First-principles data

Task: estimate the PBEsol, with HSE06's band energies result for chalcopyrite BeGeP₂.
Answer: hole mobility weighted by the density-of-states effective mass to the power 3/2 210 cm² V⁻¹ s⁻¹ and in-plane hole mobility (ab plane of a tetragonal, trigonal or hexagonal crystal) 440 cm² V⁻¹ s⁻¹

Q: What does PBEsol, with HSE06's band energies give for SrMg₂P₂ [P3̄m1, No. 164]?
A: The hole mobility weighted by the density-of-states effective mass to the power 3/2 is 59 cm² V⁻¹ s⁻¹ and the in-plane hole mobility (ab plane of a tetragonal, trigonal or hexagonal crystal) is 48 cm² V⁻¹ s⁻¹.

Q: What does PBEsol, with HSE06's band energies give for AgCd2AlSe4 [I-42m]?
A: The hole mobility weighted by the density-of-states effective mass to the power 3/2 is 61 cm² V⁻¹ s⁻¹ and the in-plane hole mobility (ab plane of a tetragonal, trigonal or hexagonal crystal) is 28 cm² V⁻¹ s⁻¹.

Task: estimate the PBEsol, with HSE06's band energies result for ordered CuGa₀.₅Al₀.₅O₂ [P3̄m1, No. 164].
Answer: hole mobility weighted by the density-of-states effective mass to the power 3/2 850 cm² V⁻¹ s⁻¹ and in-plane hole mobility (ab plane of a tetragonal, trigonal or hexagonal crystal) 16 cm² V⁻¹ s⁻¹

Q: What does PBEsol, with HSE06's band energies give for AgCd₂InS₄ [I4̄2m, No. 121]?
A: The hole mobility weighted by the density-of-states effective mass to the power 3/2 is 38 cm² V⁻¹ s⁻¹ and the in-plane hole mobility (ab plane of a tetragonal, trigonal or hexagonal crystal) is 33 cm² V⁻¹ s⁻¹.

Task: estimate the PBEsol, with HSE06's band energies result for Mg₂Al₂Se₃S₂ [P3̄m1, No. 164].
Answer: hole mobility weighted by the density-of-states effective mass to the power 3/2 27 cm² V⁻¹ s⁻¹ and in-plane hole mobility (basal plane) 37 cm² V⁻¹ s⁻¹

Q: What does PBEsol, with HSE06's band energies give for chalcopyrite copper aluminum sulfide?
A: The hole mobility weighted by the density-of-states effective mass to the power 3/2 is 75 cm² V⁻¹ s⁻¹ and the in-plane hole mobility (ab plane of a tetragonal, trigonal or hexagonal crystal) is 50 cm² V⁻¹ s⁻¹.

Task: estimate the PBEsol, with HSE06's band energies result for ordered Cd₀.₅Zn₀.₅GeP₂ [I4̄, No. 82].
Answer: hole mobility weighted by the density-of-states effective mass to the power 3/2 140 cm² V⁻¹ s⁻¹ and in-plane hole mobility (ab plane of a tetragonal, trigonal or hexagonal crystal) 270 cm² V⁻¹ s⁻¹

Q: What does PBEsol, with HSE06's band energies give for β-GaS [P63/mmc]?
A: The hole mobility weighted by the density-of-states effective mass to the power 3/2 is 73 cm² V⁻¹ s⁻¹ and the in-plane hole mobility (ab plane of a tetragonal, trigonal or hexagonal crystal) is 21 cm² V⁻¹ s⁻¹.

Task: estimate the PBEsol, with HSE06's band energies result for ZnBeTe₂ [P4̄m2, No. 115].
Answer: hole mobility weighted by the density-of-states effective mass to the power 3/2 57 cm² V⁻¹ s⁻¹ and in-plane hole mobility (ab plane of a tetragonal, trigonal or hexagonal crystal) 310 cm² V⁻¹ s⁻¹